First-principles data

Crystal & Space group & System & Theory & Remark & Result \\
\hline
3C-SiC & - & N in an interstitial position, charge state q = 0, spin S = 1/2, defect density 1×10²⁰ cm⁻³ & PBEsol (partly with r²SCAN force constants) + T-matrix and Boltzmann transport & the same calculation in r2SCAN missed its lab check; leaves out scattering by the defect's spin or reorientation; may not be converged in the phonon mesh; from a small supercell, whose images affect the defect strongly; rough, as its distortion may be an artifact of one k-point & lattice thermal conductivity at 300 K (free paths limited by boundaries to 20 nm) 29.7 W/(m K); lattice thermal conductivity at 300 K (free paths limited by boundaries to 100 nm) 63.6 W/(m K); lattice thermal conductivity at 300 K (free paths limited by boundaries to 1000 nm) 101 W/(m K) \\
zinc-blende GeSi & F-43m & La on Ge's site, ordered model, charge -1, La relaxed off the site, like an interstitial beside a vacancy, no free-carrier scattering, 1e20 defects/cm³ & r²SCAN + T-matrix and Boltzmann transport & this method missed its lab check on dopants that give free carriers; the real, disordered material conducts heat much less well; rough, as an atom is too loosely held to be harmonic & lattice thermal conductivity at 300 K (with only the defect's mass change) 66.2 W/(m K); lattice thermal conductivity at 300 K (with only the defect's force-constant change) 22.3 W/(m K) \\
AlN & - & O in an interstitial position, defect charge +1, spin moment 1 μ$_{B}$, 1×10²⁰ defects per cm³, phonon-electron scattering not included & HSE06 (partly with r²SCAN force constants) + T-matrix and Boltzmann transport & the same calculation in r2SCAN missed its lab check on dopants that give free carriers; the defect's scattering is probably a little low; leaves out scattering by the defect's spin or reorientation & lattice thermal conductivity at 300 K (perpendicular to c) 191 W/(m K); lattice thermal conductivity at 300 K (along c) 175 W/(m K) \\
Si & - & substitutional Co dopant, electrically neutral, paramagnetic with 1 unpaired e⁻ & PBEsol (partly with r²SCAN force constants) + T-matrix and Boltzmann transport & the same calculation in r2SCAN missed its lab check; leaves out scattering by the defect's spin or reorientation; rough, as it's largely extrapolated to long waves; rough, as its electronic state depends on the k-points & lattice thermal conductivity at 300 K (1e21 defects/cm³) 11.5 W/(m K) \\